[PBEsol] CuPt-ordered Al0.5Ga0.5As: compression modulus = 72 GPa
[PET-OMAD-S (machine-learned potential)] HfTi2TaSi8 (Pm): compression modulus = 140 GPa
[MACE-MPA-0 (machine-learned potential)] FeCo2Pt (Pmm2): compression modulus = 192 GPa
[PET-OMat-S (machine-learned potential)] rock-salt GaAs: compression modulus = 60 GPa; vs observed: GaAs (cubic, F-43m): bulk modulus = 75 GPa